cubic perovskite BaNbO3 | PBEsol+DMFT | largest lasting moment of a d shell in the paramagnet: 0.180 μB | largest instantaneous moment of a d shell: 1.486 μB | mass enhancement of the quasiparticles: 1.223
calcium magnesium vanadium iodide (CaMgVI6) [P312], -1% biaxial strain in the (0001) plane | PBEsol+DMFT | largest lasting moment of a d shell in the paramagnet: 3.013 μB | largest instantaneous moment of a d shell: 3.100 μB
CsCl-type ruthenium monosilicide | PBEsol+DMFT | largest lasting moment of a d shell in the paramagnet: 0.042 μB | largest instantaneous moment of a d shell: 1.396 μB | mass enhancement of the quasiparticles: 1.052
La4Pd2Zn2BC [I4/mmm], -2.4% uniaxial strain along [100] | PBEsol+DMFT | largest lasting moment of a d shell in the paramagnet: 0.042 μB | largest instantaneous moment of a d shell: 0.846 μB | mass enhancement of the quasiparticles: 1.005